{"formula": "TaNb3P4", "sg": "P1", "case": "Cm-ordered", "xc": "PBEsol", "energy difference ΔE with respect to the C2 ordered configuration [meV/atom]": 0.038}